Computed values

With r2SCAN+rVV10, we obtain for the Ti(0001)/ThO2(110) interface (remark: this method failed a lab check: a work of adhesion's change between two substrates) an interfacial cleavage energy of 1.87 J m⁻², a W_ad (capped at 2γ_metal) of 1.87 J m⁻² and a contact angle of 103 deg.
With HSE06+SOC, we obtain for the Hg0.6875Zn0.3125Te/Hg0.375Cd0.625Se0.625Te0.375 interface, (001) orientation, at the in-plane lattice constant of CdTe a CBM of Hg0.375Cd0.625Se0.625Te0.375 relative to Hg0.6875Zn0.3125Te of -0.130 eV, a VBM of Hg0.6875Zn0.3125Te relative to Hg0.375Cd0.625Se0.625Te0.375 of 0.346 eV, a calculated energy gap of Hg0.6875Zn0.3125Te of 0.176 eV and a calculated energy gap of Hg0.375Cd0.625Se0.625Te0.375 of 0.393 eV.
Calculations on CdS(100) (F-43m) deposited on Mg3NF3(100) (Pm-3m) with r2SCAN+rVV10 yield a work of separation (WoS) of 0.853 J m⁻², a minimum distance across the interface d_min of 2.29 Å and an interface dipole of 0.765 eV.
Calculations on La5Si3Br in P63/mcm with r2SCAN+rVV10 yield a highest magnetic moment on any atom of 0.28 μB, a magnetization of 0.09 T and an absolute DOS spin polarization at E_F of 75 %.
With r²SCAN, we obtain for Sc on Si(111) an interfacial energy σ of -1.19 J m⁻².
With r2SCAN+rVV10, we obtain for KF(100) (Fm-3m) deposited on Ba3As2O8(01-12) (R-3m) a work of separation (WoS) of 0.443 J m⁻², a minimum distance across the interface d_min of 2.48 Å and an interface dipole of -0.761 eV.
Calculations on a Cu(111) (Fm-3m)/YOF(0001) (R-3m) stack with r2SCAN+rVV10 with HSE06 band edges (remark: this method failed a lab check: a barrier's change between two metals on one substrate) yield a Φ_Bn of 3.18 eV and a Φ_Bp of 3.48 eV.
Calculations on P42/mnm IrO2(100) on Cmcm La3TaO7(001) with r2SCAN+rVV10 with HSE06 band edges (remark: this method failed a lab check: a barrier's change between two metals on one substrate) yield a Φ_Bn of 3.32 eV and a Φ_Bp of 1.61 eV.
With r²SCAN, we obtain for Sb3Ta/ZrO2 (remark: a learned potential made the glass; this method failed a lab check: effective work function on HfO₂) an effective workfunction Φ_eff of 4.53 eV.
With r²SCAN, we obtain for Sc2B2O in Amm2 a mass of Mg taken up in step 1 relative to initial sample mass of 4.8 %.
With r2SCAN+rVV10 with HSE06 band edges, we obtain for the InSe(0001) (P63/mmc)/Ba3As14(010) (P21/c) heterojunction a VBM of InSe relative to Ba3As14 of -0.0670 eV and a CBM of InSe relative to Ba3As14 of -0.703 eV.
With r2SCAN+rVV10, we obtain for MoSi2(001) (I4/mmm) deposited on GaF3(11-20) (R-3c), fit 2 a minimum distance across the interface d_min of 1.61 Å and an interface dipole of -2.43 eV.
With r2SCAN+rVV10, we obtain for HgF2(110) (Fm-3m) deposited on CaSnO3(100) (Pnma) a work of separation (WoS) of 2.04 J m⁻², a minimum distance across the interface d_min of 2.02 Å and an interface dipole of -1.54 eV.
With r2SCAN+rVV10 with HSE06 band edges, we obtain for a NbIr3(100) (Pm-3m)/KTaO3(100) (Pm-3m) stack (remark: this method failed a lab check: a barrier's change between two metals on one substrate) a Φ_Bn of -0.129 eV and a Φ_Bp of 3.56 eV.
Calculations on P-6m2 NbN(10-10) on Fm-3m SrTe(100) with r2SCAN+rVV10 yield a minimum distance across the interface d_min of 2.98 Å and an interface dipole of 1.12 eV.
Calculations on Cmcm CaSO4(010) on Pca21 HfO2(100) with r2SCAN+rVV10 with HSE06 band edges yield a VBM of CaSO4 relative to HfO2 of -0.304 eV and a CBM of CaSO4 relative to HfO2 of 1.87 eV.
Calculations on ThN(100) (Fm-3m) deposited on CaSe(100) (Fm-3m) with r2SCAN+rVV10 yield a minimum distance across the interface d_min of 2.53 Å and an interface dipole of -0.0120 eV.
With r2SCAN+rVV10, we obtain for InP(110) (F-43m) deposited on PtS(101) (P42/mmc) a work of separation (WoS) of 1.29 J m⁻², a minimum distance across the interface d_min of 2.18 Å and an interface dipole of -0.518 eV.
In experiments on IrSi on Si, the Schottky barrier for electrons is 0.93 eV (n-type, highest reported value) and the Schottky barrier for holes is 0.13 eV (p-type). Calculations on IrSi on Si(110) with r2SCAN with HSE06 band edges yield a Φ_Bn of 0.652 eV and a Φ_Bp of 0.467 eV.
With r2SCAN+rVV10, we obtain for the VS2/monolayer SnO contact a W_ad (unrelaxed) of 0.272 J m⁻², an equilibrium interlayer distance d_eq of 3.35 Å, a contact work function of 5.67 eV and a vacuum level shift on adding the 2D layer of -0.574 eV.
Calculations on Fm-3m Au(111) on Pnma CaSnO3(001), fit 2 with r2SCAN+rVV10 with HSE06 band edges (remark: this method failed a lab check: a barrier's change between two metals on one substrate) yield a Φ_Bn of 1.37 eV and a Φ_Bp of 2.84 eV.
Calculations on Ta4CN in P-3m1 (partner: sapphire(0001), face: (0 0 1)) with a learned potential, on a structure that it relaxed and DFT didn't yield an adhesion energy per unit area on α-Al2O3(0001) from a machine-learned interatomic potential (MLIP-optimized geometry, no DFT optimization) of 1.14 J m⁻² and a W_ad/W_coh on α-Al2O3(0001) (MLIP, geometry optimized with the MLIP rather than DFT) of 0.17.
With r2SCAN with HSE06 band edges, we obtain for Sr/Al2O3 (remark: a learned potential made the glass; doubtful) a Φ_Bp of 5.03 eV.
Calculations on Ti3Si (titanium silicide) in P42/n (partner: Zn(0001)) with r²SCAN yield a r2SCAN work of adhesion to Zn(0001) of 2.92 J m⁻².